Relaxed structures from a DFT study of an ordered monolayer of the sulfonic acid C12H26O3S (R-SO3H → RSO3* + H*, R = dodecyl, H* on a surface anion) on bare rutile TiO2(110)

They can include metastable forms, forms that only their symmetry keeps from distorting, and reference structures, such as a clean host or a free molecule. Many lattices were held, and may come from another functional. Learned potentials proposed many of the starting structures, and made any amorphous part.

A slab (24 C, 56 H, 32 O, 2 S and 12 Ti atoms), relaxed in rev-vdW-DF2 with the first 18 atoms held:
126
Lattice="4.7614 3.4867 0 -3.8299 5.23 0 0 0 48" pbc="T T F"
H -3.136 5.734 1
H -0.756 7.477 1
H -0.01 4.998 1.433
H 2.371 6.741 1.433
O -1.346 6.812 1.391
O 1.035 8.555 1.391
O -1.915 2.615 2.001
O 0.466 4.358 2.001
Ti 0 0 3.27
Ti 2.381 1.743 3.27
O 0.441 1.895 3.27
Ti -0.725 3.487 3.27
O 2.821 3.639 3.27
O -1.89 5.078 3.27
Ti 1.656 5.23 3.27
O 0.491 6.821 3.27
O -1.915 2.615 4.538
O 0.466 4.358 4.538
O -3.804 5.229 5.314
O -1.436 6.961 5.315
O 2.415 4.192 6.54
O 0.923 6.25 6.541
Ti -0.23 7.842 6.531
O 0.05 2.461 6.563
Ti 0.482 4.358 6.556
O -1.461 4.505 6.566
Ti -2.61 6.1 6.562
Ti -1.897 2.603 6.65
O -1.413 6.958 7.885
O 0.925 8.71 7.87
O 0.498 4.399 8.531
O 2.85 6.076 8.543
O 0.459 1.913 9.777
Ti -0.628 3.522 9.842
Ti 4.737 3.505 9.79
O -1.906 5.058 9.824
Ti -1.432 6.933 9.811
O 2.816 3.618 9.912
Ti 1.661 5.214 9.907
O 0.5 6.842 9.936
O -1.87 2.623 11.128
O 0.459 4.38 11.071
O 0.067 0.228 11.849
H -2.02 3.189 11.943
O -1.679 6.768 11.919
H 0.533 5.246 12.508
S -2.521 5.752 12.636
O -1.795 4.523 12.953
O 0.797 5.845 13.288
H 0.327 2.207 13.942
O 2.548 4.226 13.959
C 0.779 1.233 14.181
H -0.026 0.552 14.502
S 1.422 4.987 14.454
H 2.637 2.091 14.829
H -1.964 3.325 14.984
O 0.38 4.245 15.142
H -1.364 5.596 15.207
C -1.901 6.555 15.184
C 1.982 6.298 15.516
H 1.129 6.987 15.632
C 1.474 1.669 16.608
H 0.865 2.587 16.6
H 3.238 4.984 16.69
C 2.426 5.716 16.855
H 0.83 0.858 17.003
H 3.34 2.636 17.097
H -0.985 3.842 17.35
H 1.586 5.166 17.316
C -1.153 7.094 17.537
H -0.558 6.161 17.572
C -1.852 3.326 17.801
H -2.647 4.087 17.913
H 1.746 3.238 18.926
C 2.316 2.289 18.962
H -0.694 2.015 19.074
C -1.479 2.788 19.178
H 1.635 1.539 19.411
H 4.227 3.201 19.407
H 2.405 5.763 19.624
H -0.111 4.381 19.686
H 0.267 6.741 19.916
C -0.293 7.696 19.867
C -0.997 3.882 20.126
H -1.777 4.663 20.208
H 2.651 3.886 21.241
C 3.194 2.922 21.287
H 0.128 2.585 21.44
C -0.648 3.371 21.52
H 0.359 0.311 21.747
H 2.49 2.197 21.742
H -1.536 2.878 21.963
H 0.728 4.963 22.015
H 1.126 7.338 22.244
C 0.584 8.302 22.197
C -0.16 4.471 22.459
H -0.936 5.257 22.538
C 4.06 3.522 23.615
H 3.523 4.49 23.568
H 0.968 3.176 23.77
C 0.192 3.961 23.854
H 1.22 0.901 24.116
H 3.344 2.798 24.054
H -0.695 3.465 24.296
H 1.565 5.553 24.354
C -3.326 5.402 24.546
H -2.787 4.437 24.594
C 0.681 5.055 24.8
H -0.096 5.838 24.891
H -0.411 1.58 25.904
C 0.122 0.612 25.96
H 1.824 3.75 26.085
C 1.046 4.53 26.187
H 4.157 3.375 26.376
H -1.779 6.694 26.52
H 0.167 4.024 26.633
H 2.404 6.132 26.68
C -2.515 5.968 26.906
H -1.999 5.002 27.025
C 1.544 5.613 27.143
H 0.757 6.379 27.269
H 1.005 1.081 27.907
H 2.762 4.318 28.407
C 1.95 5.059 28.507
H 1.1 4.554 28.996
H 2.301 5.854 29.183

A slab (24 C, 56 H, 32 O, 2 S and 12 Ti atoms), relaxed in rev-vdW-DF2 with the first 18 atoms held:
126
Lattice="-6.2106 3.4867 0 -4.7614 -3.4867 0 0 0 48" pbc="T T F"
H -10.278 0.504 1
H -7.898 2.247 1
H -7.152 -0.232 1.433
H -4.771 1.511 1.433
O -8.488 1.582 1.391
O -6.107 3.325 1.391
O -6.676 -0.872 2.001
O -4.296 0.872 2.001
Ti -2.381 -1.743 3.27
O -4.321 -1.591 3.27
O -9.032 -0.152 3.27
Ti -5.486 0 3.27
Ti 0 0 3.27
O -1.94 0.152 3.27
O -6.651 1.591 3.27
Ti -3.105 1.743 3.27
O -6.676 -0.872 4.538
O -4.296 0.872 4.538
O -10.943 -0.012 5.316
O -8.572 1.732 5.317
O -2.334 0.709 6.544
Ti -9.756 0.862 6.544
Ti -7.372 2.605 6.534
O -4.719 -1.04 6.551
Ti -6.657 -0.887 6.56
O -8.597 -0.722 6.57
O -6.225 1.013 6.567
Ti -4.275 0.86 6.684
O -10.968 0.001 7.879
O -8.565 1.741 7.877
O -6.649 -0.907 8.539
O -4.275 0.855 8.552
O -9.015 -0.185 9.803
Ti -8.57 1.743 9.776
Ti -6.167 3.455 9.787
Ti -7.8 -1.726 9.937
O -4.279 -1.593 9.851
Ti -5.526 -0.058 9.87
O -1.914 0.115 9.931
O -6.621 1.594 9.898
O -6.656 -0.881 11.067
O -4.285 0.857 11.168
O -10.743 0.135 11.902
O -8.663 1.498 11.9
H -4.116 0.325 11.987
S -3.677 -2.387 12.655
O -4.425 -1.167 13.044
H -5.867 -1.298 13.64
H -8.707 -0.528 13.803
O -6.776 -1.331 14.11
C -9.402 0.254 14.134
H -10.339 -0.204 14.48
H -3.055 -1.268 15.026
H -7.741 1.367 14.961
C -8.815 1.223 15.166
S -6.687 -1.934 15.564
O -1.043 0.41 15.566
O -3.294 1.348 15.982
H -4.899 -0.517 16.113
H -6.47 0.3 16.27
C -5.92 -0.62 16.515
C -9.046 0.806 16.628
H -3.918 -2.803 16.796
H -8.61 -0.183 16.828
H -2.761 -0.668 17.396
H -7.416 2.029 17.358
C -2.272 -1.638 17.589
C -5.925 -0.893 18.02
H -5.385 -1.831 18.235
H -6.965 -1.041 18.362
H -4.243 0.407 18.436
H -5.802 1.213 18.512
C -5.283 0.276 18.783
C -8.617 1.515 19.074
H -3.47 -2.13 19.337
H -8.108 0.561 19.306
H -6.981 2.81 19.616
H -2.347 0.096 19.679
C -1.821 -0.846 19.926
C -5.302 0.112 20.305
H -4.765 -0.812 20.588
H -6.344 -0.03 20.651
H -3.643 1.454 20.675
H -5.22 2.232 20.739
C -4.681 1.311 21.031
C -1.863 -1.059 21.436
H -7.536 1.499 21.702
H -4.977 -3.207 21.839
H -2.908 -1.215 21.765
H -6.558 -2.439 21.908
C -1.256 0.125 22.189
C -4.676 1.189 22.557
H -7.784 -0.938 22.893
H -4.13 0.274 22.852
H -5.713 1.045 22.918
H -9.367 -0.171 22.963
C -8.819 -1.085 23.259
C -1.257 -0.017 23.709
H -4.372 -2.144 24.05
H -6.92 2.555 23.998
H -5.957 -1.381 24.122
H -2.295 -0.167 24.065
C -5.407 -2.294 24.415
C -8.804 -1.197 24.785
H -7.149 0.157 25.12
H -3.494 1.378 25.082
H -8.728 0.931 25.177
H -5.077 2.145 25.151
C -8.186 0.018 25.482
C -5.391 -2.411 25.939
H -4.847 -3.327 26.228
H -6.425 -2.552 26.305
H -3.722 -1.053 26.285
H -5.31 -0.275 26.373
C -4.762 -1.197 26.62
C -8.177 -0.082 27.01
H -7.642 -1.001 27.317
H -6.508 1.261 27.322
H -9.214 -0.202 27.379
H -8.086 2.041 27.421
H -4.75 -1.299 27.718
C -7.538 1.124 27.701
C -7.508 0.989 29.222
H -6.935 0.099 29.529
H -8.528 0.884 29.629
H -7.045 1.867 29.7

A slab (24 C, 56 H, 32 O, 2 S and 12 Ti atoms), relaxed in rev-vdW-DF2 with the first 18 atoms held:
126
Lattice="4.7614 3.4867 0 -3.8299 5.23 0 0 0 48" pbc="T T F"
H -3.136 5.734 1
H -0.756 7.477 1
H -0.01 4.998 1.433
H 2.371 6.741 1.433
O -1.346 6.812 1.391
O 1.035 8.555 1.391
O -1.915 2.615 2.001
O 0.466 4.358 2.001
Ti 0 0 3.27
Ti 2.381 1.743 3.27
O 0.441 1.895 3.27
Ti -0.725 3.487 3.27
O 2.821 3.639 3.27
O -1.89 5.078 3.27
Ti 1.656 5.23 3.27
O 0.491 6.821 3.27
O -1.915 2.615 4.538
O 0.466 4.358 4.538
O -3.802 5.23 5.315
O -1.434 6.964 5.315
O 2.427 4.201 6.541
O 0.92 6.249 6.542
Ti -0.233 7.841 6.539
O 0.035 2.451 6.564
Ti -1.907 2.607 6.559
O -1.462 4.504 6.567
Ti -2.615 6.097 6.554
Ti 0.482 4.347 6.654
O -3.814 5.21 7.885
O -1.417 6.981 7.87
O 0.496 4.362 8.546
O 2.816 6.085 8.531
Ti 2.397 1.767 9.788
O 0.448 1.903 9.777
Ti -0.778 3.413 9.848
O -1.86 5.088 9.828
Ti -3.794 5.227 9.81
O 2.851 3.64 9.912
Ti 1.682 5.23 9.908
O 0.496 6.834 9.935
O -1.92 2.626 11.07
O 0.457 4.322 11.137
O 0.251 0.225 11.914
O 2.214 1.716 11.854
H -0.032 4.633 11.952
S -2.333 5.88 12.631
H 1.96 6.287 12.568
O -1.454 4.755 12.941
O 1.262 6.164 13.291
H 0.516 2.338 13.931
O 2.931 4.495 14.001
C 1.02 1.391 14.18
S 1.851 5.315 14.488
H 0.267 0.698 14.584
H 2.896 2.323 14.676
H -1.448 3.567 15.074
O 0.735 4.659 15.132
H -1.043 5.845 15.126
C -1.604 6.787 15.098
C 2.472 6.57 15.594
H 1.651 7.299 15.699
C 1.84 1.939 16.531
H 1.248 2.869 16.532
H -1.119 1.717 16.798
H 3.733 2.889 16.946
C 2.874 5.984 16.943
H 1.198 1.147 16.968
H -0.462 4.055 17.4
H 2 5.491 17.409
H -0.162 6.411 17.411
C -0.748 7.35 17.408
C -1.347 3.587 17.869
H -2.104 4.388 17.968
C 2.774 2.535 18.846
H 2.205 3.485 18.838
H -0.239 2.251 19.159
H 4.694 3.451 19.241
H 2.107 1.783 19.312
C -0.984 3.064 19.255
H -1.878 2.609 19.726
H 0.462 4.608 19.695
H 0.761 6.982 19.724
C 0.194 7.933 19.711
C -0.431 4.155 20.169
H -1.175 4.97 20.254
C 3.721 3.133 21.146
H 3.157 4.086 21.13
H 0.682 2.842 21.475
H -2.954 5.795 21.548
H 3.048 2.388 21.616
C -0.063 3.656 21.562
H -0.955 3.205 22.039
C -3.624 5.046 22.015
H 1.382 5.207 21.987
H 1.706 7.583 22.032
C 0.49 4.756 22.465
H -0.255 5.569 22.548
C -0.109 0.247 23.447
H -0.686 1.192 23.424
H 1.619 3.46 23.776
H 3.987 2.981 23.914
C 0.863 4.264 23.861
H -2.034 6.418 23.858
H -0.025 3.799 24.333
C -2.701 5.667 24.324
H 2.273 5.844 24.285
H -2.123 4.723 24.356
C 1.396 5.37 24.768
H 0.634 6.166 24.861
C 0.794 0.878 25.749
H 0.22 1.821 25.708
H 2.572 4.099 26.056
H 0.121 0.13 26.209
C 1.795 4.878 26.157
H -1.121 7.049 26.204
H -1.615 3.025 26.557
H 0.93 4.382 26.64
C -1.805 6.298 26.634
H -1.241 5.357 26.739
C 2.315 5.99 27.068
H 1.521 6.747 27.208
H 1.75 1.411 27.645
H 3.606 4.748 28.312
C 2.788 5.479 28.427
H 1.968 4.977 28.967
H -1.605 2.811 29.065

A slab (24 C, 58 H, 45 O, 2 S and 18 Ti atoms), relaxed in rev-vdW-DF2 with the first 27 atoms held:
147
Lattice="-8.5913 1.7433 0 1.4492 -6.9734 0 0 0 48" pbc="T T F"
H -6.449 -4.726 1
H -4.068 -2.983 1
H -1.687 -1.239 1
H -3.322 -5.462 1.433
H -0.941 -3.719 1.433
O -4.658 -3.648 1.391
O -2.277 -1.905 1.391
H -7.152 -0.232 1.433
O -8.488 1.582 1.391
O -0.466 -4.358 2.001
O -6.676 -0.872 2.001
O -4.296 0.872 2.001
O -5.202 -5.382 3.27
Ti -1.656 -5.23 3.27
O -2.821 -3.639 3.27
Ti -4.761 -3.487 3.27
Ti 0.725 -3.487 3.27
O -6.701 -3.335 3.27
O -0.441 -1.895 3.27
Ti -2.381 -1.743 3.27
O -4.321 -1.591 3.27
Ti -5.486 0 3.27
Ti 0 0 3.27
O -1.94 0.152 3.27
O -0.466 -4.358 4.538
O -6.676 -0.872 4.538
O -4.296 0.872 4.538
O -4.732 -3.502 5.308
O -2.349 -1.76 5.317
O -8.567 1.718 5.31
O -0.89 -6.27 6.534
Ti -5.932 -4.388 6.521
O -7.099 -2.782 6.526
Ti -3.549 -2.616 6.545
O -4.713 -1.038 6.528
Ti -0.449 -4.379 6.614
O -2.388 -4.224 6.566
O -0.004 -2.477 6.575
Ti -6.66 -0.902 6.579
Ti -1.177 -0.893 6.578
Ti -4.274 0.864 6.592
O -6.217 1.012 6.565
O -7.137 -5.208 7.862
O -4.739 -3.486 7.865
O -2.363 -1.757 7.887
O -0.444 -4.406 8.543
O -6.628 -0.923 8.521
O -4.249 0.82 8.542
O -5.174 -5.43 9.749
Ti -5.488 -0.005 9.723
Ti -4.735 -3.518 9.764
O -6.652 -3.34 9.839
O -0.37 -1.9 9.814
Ti -8.578 1.714 9.795
O -2.805 -3.689 9.868
Ti 0.684 -3.551 9.903
Ti -2.359 -1.79 9.858
O -4.27 -1.637 9.929
O -1.91 0.114 9.899
Ti -1.595 -5.242 9.973
O -0.445 -4.369 11.08
O -6.632 -0.873 11.11
O -4.308 0.823 11.13
O -6.928 -5.099 11.845
O -2.12 -1.832 11.837
O -4.839 -3.823 11.904
H -6.422 -1.431 11.907
H -4.16 0.209 11.931
S -6.133 -4.088 12.621
O -6.844 -2.855 12.927
O -4.068 -0.945 13.009
S -2.676 -1.407 13.179
H -3.086 -3.692 13.42
H -6.918 0.074 13.652
H -0.593 -3.393 13.877
O -1.811 -0.463 13.857
H -5.44 1.033 13.86
C -2.701 -2.927 14.111
C -5.827 -4.841 14.209
C -6.448 0.858 14.269
H -6.857 -5.006 14.571
C -1.337 -3.288 14.688
H -1.584 -5.438 14.784
H -5.375 -4.025 14.798
H -3.439 -2.755 14.912
H -0.997 -2.468 15.346
H -5.737 -1.632 15.289
C -1.428 -4.594 15.481
H -4.398 -0.511 15.568
H 0.712 -4.828 15.669
C -6.345 0.392 15.732
C -5.402 -0.795 15.931
H -7.357 0.134 16.103
H -2.31 -4.561 16.151
C -0.182 -4.861 16.322
H -1.762 -0.039 16.304
H -4.545 -5.737 16.358
H -4.608 -3.26 16.93
C -0.242 -6.201 17.053
H -0.057 -4.042 17.059
H -3.304 -2.084 17.181
H -6.699 -4.608 17.395
C -5.295 -1.261 17.385
C -4.294 -2.405 17.562
H -1.175 -6.249 17.651
H -6.289 -1.578 17.754
H -0.55 -1.638 17.85
C 0.951 -6.453 17.971
H -4.986 -0.408 18.022
H -3.458 -4.884 18.489
C -0.539 -0.855 18.636
H -2.15 -3.718 18.739
H 0.989 -5.668 18.753
C -4.136 -2.895 19.001
H -7.008 0.748 19.036
C -3.133 -4.043 19.134
H -1.493 -0.965 19.187
H -5.121 -3.22 19.391
H 0.585 -3.268 19.45
H -3.815 -2.05 19.642
C -7.962 0.633 19.586
H -3.74 0.435 20.043
C -8.008 -0.747 20.24
H -0.98 -5.377 20.294
H -7.954 1.411 20.375
C -2.962 -4.549 20.567
C -1.963 -5.7 20.689
H -5.891 -0.869 20.663
H -0.376 -2.608 20.781
H -3.945 -4.872 20.962
H -6.873 -3.154 21.037
H -2.633 -3.713 21.214
C -6.849 -1.002 21.202
H -2.517 -1.227 21.614
C -6.881 -2.391 21.838
H -1.225 -0.039 21.903
H -6.861 -0.233 22
C -1.793 -6.206 22.122
C -2.223 -0.366 22.239
H -4.748 -2.529 22.272
H 0.752 -4.267 22.375
H -4.222 0.429 22.506
H -1.486 -5.363 22.769
C -5.713 -2.638 22.793
H -5.747 -3.651 23.225
H -2.129 -0.725 23.276
H -5.725 -1.916 23.626

A slab (24 C, 58 H, 45 O, 2 S and 18 Ti atoms), relaxed in rev-vdW-DF2 with the first 27 atoms held:
147
Lattice="7.142 5.2301 0 -3.8299 5.23 0 0 0 48" pbc="T T F"
H -3.136 5.734 1
H -0.756 7.477 1
H 1.625 9.221 1
H -0.01 4.998 1.433
H 2.371 6.741 1.433
O -1.346 6.812 1.391
H 4.751 8.485 1.433
O 1.035 8.555 1.391
O 3.415 10.299 1.391
O -1.915 2.615 2.001
O 0.466 4.358 2.001
O 2.846 6.102 2.001
Ti 0 0 3.27
Ti 2.381 1.743 3.27
O 0.441 1.895 3.27
Ti -0.725 3.487 3.27
Ti 4.761 3.487 3.27
O 2.821 3.639 3.27
O -1.89 5.078 3.27
Ti 1.656 5.23 3.27
O 5.202 5.382 3.27
O 0.491 6.821 3.27
Ti 4.037 6.973 3.27
O 2.871 8.565 3.27
O -1.915 2.615 4.538
O 0.466 4.358 4.538
O 2.846 6.102 4.538
O -3.796 5.212 5.306
O -1.414 6.957 5.318
O 0.959 8.692 5.31
O 0.048 2.448 6.525
O 2.422 4.187 6.528
O 4.812 5.936 6.53
Ti 2.148 9.57 6.502
Ti -1.894 2.597 6.575
Ti 0.489 4.344 6.598
O -1.451 4.497 6.56
Ti -2.6 6.1 6.564
Ti 2.871 6.076 6.607
O 0.928 6.237 6.576
Ti -0.246 7.82 6.581
O 3.308 7.98 6.574
O 4.77 3.496 7.861
O -3.803 5.234 7.86
O -1.435 6.968 7.894
O -1.856 2.585 8.525
O 2.881 6.024 8.531
O 0.499 4.307 8.552
O 2.919 8.524 9.733
Ti -0.694 3.441 9.751
Ti -3.784 5.182 9.757
O 5.255 5.365 9.835
O 0.536 6.799 9.841
Ti 0.957 8.699 9.772
O 0.485 1.85 9.934
O 2.864 3.601 9.912
O -1.852 5.037 9.86
Ti -1.405 6.934 9.899
Ti 3.994 6.913 9.874
Ti 1.718 5.23 9.971
O -1.885 2.595 11.115
O 0.471 4.318 11.136
O 2.868 6.105 11.069
O 1.216 8.788 11.833
O -1.268 6.901 11.889
H 5.439 7.235 11.897
O 3.252 10.155 11.879
H 0.616 3.765 11.983
S 5.794 4.61 12.591
O 5.031 5.816 12.874
O 0.744 2.709 13.142
S 2.116 2.174 13.249
H -2.465 5.266 13.611
H 4.271 8.35 13.605
H 0.227 5.474 13.662
O 3.084 3.064 13.849
H 3.066 7.114 13.976
C -1.821 5.918 14.215
C 2.345 9.157 14.188
C 3.44 8.103 14.287
H -0.61 4.184 14.504
C -0.463 5.277 14.502
H 1.362 8.798 14.54
H 6.438 4.828 14.766
H -2.355 6.212 15.135
H -1.254 2.042 15.232
H 2.172 4.967 15.291
C 3.95 8.092 15.734
C 0.195 5.678 15.824
H 0.465 6.75 15.814
H 4.757 6.093 15.917
H 1.124 3.744 15.988
C 5.109 7.138 16.009
H 4.273 9.119 15.998
C 1.424 4.807 16.089
H 3.111 7.859 16.419
H -0.535 5.548 16.649
H 3.968 4.096 16.897
H 0.51 1.281 16.95
C -1.423 2.135 17.393
H -1.058 3.179 17.464
C 2.077 4.994 17.456
H 2.809 2.964 17.595
H 2.464 6.025 17.56
C -0.279 1.179 17.722
C 3.209 3.993 17.698
H 6.503 5.363 17.655
H 4.928 7.268 18.165
H 1.313 4.875 18.251
H 1.92 8.424 18.534
H -1.572 5.744 18.625
C 0.348 1.41 19.096
C 3.877 4.144 19.063
H 0.731 2.448 19.158
H 4.297 5.164 19.158
H 0.727 7.325 19.237
H -2.739 4.622 19.338
C 1.147 8.347 19.326
C -2.353 5.659 19.407
H -0.437 1.329 19.873
H 3.106 4.06 19.855
H 3.699 7.593 20.187
H 0.189 4.959 20.286
C 1.807 8.513 20.694
C -1.71 5.869 20.777
H -1.314 6.901 20.843
H 2.213 9.54 20.781
H 2.521 6.477 20.887
H -0.982 3.843 20.996
C 2.921 7.506 20.972
C -0.588 4.875 21.072
H 1.033 8.428 21.483
H -2.487 5.791 21.564
H 5.491 6.778 21.849
H 1.978 4.145 21.956
C 3.571 7.689 22.344
C 0.063 5.07 22.442
H 3.959 8.722 22.425
H 0.46 6.101 22.51
H 4.326 5.655 22.585
C 4.698 6.693 22.613
H 0.8 3.031 22.683
C 1.181 4.065 22.715
H 2.795 7.593 23.128
H -0.712 4.989 23.227
H 5.164 6.859 23.597
H 1.643 4.224 23.703

A slab (24 C, 58 H, 45 O, 2 S and 18 Ti atoms), relaxed in rev-vdW-DF2 with the first 27 atoms held:
147
Lattice="-8.5913 1.7433 0 1.4492 -6.9734 0 0 0 48" pbc="T T F"
H -6.449 -4.726 1
H -4.068 -2.983 1
H -1.687 -1.239 1
H -3.322 -5.462 1.433
H -0.941 -3.719 1.433
O -4.658 -3.648 1.391
O -2.277 -1.905 1.391
H -7.152 -0.232 1.433
O -8.488 1.582 1.391
O -0.466 -4.358 2.001
O -6.676 -0.872 2.001
O -4.296 0.872 2.001
O -5.202 -5.382 3.27
Ti -1.656 -5.23 3.27
O -2.821 -3.639 3.27
Ti -4.761 -3.487 3.27
Ti 0.725 -3.487 3.27
O -6.701 -3.335 3.27
O -0.441 -1.895 3.27
Ti -2.381 -1.743 3.27
O -4.321 -1.591 3.27
Ti -5.486 0 3.27
Ti 0 0 3.27
O -1.94 0.152 3.27
O -0.466 -4.358 4.538
O -6.676 -0.872 4.538
O -4.296 0.872 4.538
O -4.734 -3.493 5.304
O -2.358 -1.759 5.321
O -8.572 1.723 5.301
O -0.888 -6.262 6.538
Ti -5.938 -4.363 6.463
O -7.101 -2.778 6.543
O -4.724 -1.035 6.543
Ti -0.456 -4.385 6.568
O -2.391 -4.224 6.563
Ti -3.525 -2.599 6.596
O -0.007 -2.474 6.561
Ti -6.656 -0.874 6.57
Ti -1.194 -0.913 6.602
Ti -4.28 0.863 6.627
O -6.214 1.014 6.563
O -7.127 -5.228 7.848
O -4.736 -3.501 7.863
O -2.374 -1.745 7.89
O -0.474 -4.376 8.534
O -6.64 -0.884 8.527
O -4.245 0.833 8.564
Ti -4.739 -3.517 9.741
Ti -7.86 -1.743 9.664
Ti -8.569 1.715 9.736
O -5.177 -5.428 9.771
O -6.673 -3.344 9.812
O -0.422 -1.911 9.84
O -2.792 -3.65 9.916
O -4.313 -1.637 9.912
O -1.901 0.143 9.89
Ti -1.678 -5.292 9.961
Ti -2.375 -1.755 10.024
Ti -5.422 0.023 9.955
O -0.4 -4.356 11.117
O -6.691 -0.904 11.112
O -4.279 0.852 11.113
O -6.935 -5.164 11.829
H 0.142 -4.688 11.883
O -4.888 -3.79 11.893
O -2.347 -1.683 11.907
H -6.523 -1.47 11.91
S -6.163 -4.136 12.59
O -6.981 -2.94 12.863
H -2.714 -4.015 13.237
S -2.558 -1.687 13.445
H -1.031 -3.449 13.463
H -7.598 0.094 13.605
O -3.966 -1.507 13.739
C -2.063 -3.358 13.84
H -5.865 0.484 13.759
O -1.625 -0.766 14.06
C -5.795 -4.842 14.178
C -6.861 0.656 14.204
H -5.031 -4.17 14.607
H -6.742 -4.689 14.72
H -2.477 -5.783 14.979
H -0.786 -5.356 15.17
H -7.466 -1.869 15.224
C -2.142 -3.671 15.331
H -5.727 -1.624 15.402
C -1.795 -5.143 15.57
H -3.156 -3.45 15.715
C -6.906 0.172 15.66
C -6.706 -1.334 15.824
H -1.448 -3.014 15.887
H -7.886 0.454 16.091
H -6.142 0.712 16.254
H -3.786 -0.653 16.631
H -2.065 -0.342 16.837
H -7.334 -3.836 16.873
C -1.863 -5.556 17.039
H -5.597 -3.563 17.083
C -3.061 -0.078 17.242
C -6.804 -1.777 17.284
H -2.858 -5.293 17.452
C -6.593 -3.279 17.48
H -1.13 -4.97 17.627
H -7.795 -1.492 17.691
H -6.06 -1.223 17.89
H -3.675 -2.578 18.293
H -1.943 -2.294 18.492
H -0.054 -0.564 18.523
H -5.467 -5.494 18.73
C -3.159 -0.517 18.702
C -6.699 -3.727 18.937
C -2.936 -2.016 18.898
C -6.465 -5.225 19.131
H -4.153 -0.238 19.105
H 0.893 -5.199 19.331
H -2.421 0.046 19.307
H -5.97 -3.159 19.549
H -3.535 -4.531 19.927
H -1.803 -4.233 20.084
H 0.133 -2.527 20.192
C -3.026 -2.472 20.355
H -6.736 -0.439 20.375
C -2.786 -3.973 20.522
C -8.006 1.299 20.59
H -4.02 -2.207 20.767
C -7.734 -0.193 20.787
H -2.288 -1.912 20.962
H -0.419 -0.197 20.989
H -5.839 -5.09 21.198
H -4.758 0.455 21.529
H -1.58 -6.184 21.635
H 0.424 -4.497 21.871
C -2.83 -4.456 21.971
C -2.553 -5.954 22.108
H -6.453 -2.345 22.098
C -7.799 -0.634 22.25
H -3.818 -4.221 22.413
C -7.475 -2.115 22.445
H -2.087 -3.892 22.569
H -0.216 -2.159 22.651
H -7.097 -0.019 22.844
H -7.544 -2.412 23.503
H -3.798 -0.55 23.618
C -3.993 0.533 23.555
H -4.96 0.728 24.047
H -1.765 -5.924 24.14

A slab (12 C, 30 H, 29 O, 1 S and 12 Ti atoms), relaxed in rev-vdW-DF2 with the first 18 atoms held:
84
Lattice="4.7614 3.4867 0 -3.8299 5.23 0 0 0 48" pbc="T T F"
H -3.136 5.734 1
H -0.756 7.477 1
H -0.01 4.998 1.433
H 2.371 6.741 1.433
O -1.346 6.812 1.391
O 1.035 8.555 1.391
O -1.915 2.615 2.001
O 0.466 4.358 2.001
Ti 0 0 3.27
Ti 2.381 1.743 3.27
O 0.441 1.895 3.27
Ti -0.725 3.487 3.27
O 2.821 3.639 3.27
O -1.89 5.078 3.27
Ti 1.656 5.23 3.27
O 0.491 6.821 3.27
O -1.915 2.615 4.538
O 0.466 4.358 4.538
O -3.797 5.216 5.314
O -1.425 6.948 5.313
O 2.418 4.183 6.526
Ti 0.488 4.345 6.548
Ti -2.61 6.085 6.547
Ti -0.229 7.829 6.536
O 0.056 2.454 6.55
O -1.456 4.496 6.588
O 0.928 6.242 6.567
Ti -1.89 2.587 6.68
O 4.752 3.489 7.867
O -1.418 6.969 7.877
O 0.522 4.351 8.54
O 2.882 6.021 8.558
O 0.477 1.88 9.834
Ti -0.639 3.491 9.814
O -1.877 5.027 9.755
Ti -3.812 5.23 9.781
Ti -1.388 6.913 9.794
O 0.532 6.813 9.896
O 2.852 3.597 9.954
Ti 1.633 5.149 9.964
O 0.453 4.329 11.068
O -1.888 2.636 11.19
O -1.511 6.662 11.84
H -2.218 3.183 11.936
O -3.61 5.339 11.862
S -2.527 5.965 12.703
H 0.064 2.68 12.812
C 0.538 2.066 13.595
O -1.943 4.99 13.598
H 2.445 3.071 13.817
H 0.652 4.777 13.834
H -0.249 1.606 14.214
C 1.532 2.897 14.413
C 0.883 4.237 14.771
H 0.877 6.993 14.982
H -0.098 4.056 15.248
H 2.708 5.317 15.224
H 1.833 2.341 15.32
C 1.718 5.131 15.682
C 1.034 6.473 15.946
H 0.048 0.523 16.173
H 0.024 6.288 16.363
H -1.94 4.083 16.467
H 1.919 4.615 16.641
C 1.816 7.384 16.89
C -3.637 5.236 17.141
H 0.166 2.783 17.323
H 3.937 3.311 17.541
H -1.849 6.313 17.713
H 1.977 6.868 17.856
C 0.954 0.924 18.097
C 0.276 2.276 18.302
H 0.225 5.038 18.452
H -0.756 2.114 18.671
H 2.051 3.361 18.904
H -2.758 5.648 19.075
C 1.016 3.202 19.267
C 0.328 4.557 19.442
H -0.704 4.393 19.805
H 2.093 5.689 20.049
H 1.113 2.706 20.253
C 1.063 5.497 20.396
H 0.552 6.47 20.48
H 1.132 5.064 21.407
